compound; symmetry; theory; bulk modulus [GPa]
KAs2; C2/m; MACE-MPA-0 (machine-learned potential); 20
Hf5VAg4; Cmmm; MACE-MPA-0 (machine-learned potential); 108
Cd2Hg3S2Se3; Cm, no. 8; Stillinger-Weber (force field); 57
Sr5N2SeS; Cm, no. 8; PBEsol; 50
Y3ZnGa2; P-3m1, no. 164; PBEsol; 72
Ru2Ni3Pt5Pd2; Imm2; PET-OMat-S (machine-learned potential); 218
BaZnSe2; P42/m, no. 84; PET-OMat-S (machine-learned potential); 23
CoBiS2; C2/m, no. 12; PBEsol; 97
Mg2PtAl; P63/mmc, no. 194; EAM (force field); 52
AgMnSe2; P-3m1, no. 164; SevenNet-0 (machine-learned potential); 62
SrZn2Al2; I4/mmm, no. 139; PET-OMAD-S (machine-learned potential); 59
Hf2TaIr5; Pbam, no. 55; SevenNet-0 (machine-learned potential); 261
Cs2SnCl4Br2; I4/mmm; PBEsol; 11
Ta5VCr2; I4/mmm, no. 139; r²SCAN; 209
ScPtPdZn; I-4m2, no. 119; PET-OMAD-S (machine-learned potential); 150
CaZrAsPO8; Cm, no. 8; MACE-MPA-0 (machine-learned potential); 59
K2HgGeSe4; I-42m, no. 121; PBEsol; 23
Rb2In2As2O; C2/m, no. 12; PBEsol; 28
ScPtIn2; Cmcm, no. 63; PBEsol; 110
Ag8Al; I4/mmm, no. 139; PET-OMAD-S (machine-learned potential); 114
TaW2Co12; I4/m; PET-OMat-S (machine-learned potential); 203
Ag2MnSiS4; I-42m, no. 121; HSE06; 61
Al3N2P; Cmc21, no. 36; MACE-MPA-0 (machine-learned potential); 142
Ge6SSeTe4; P3m1; rVV10; 35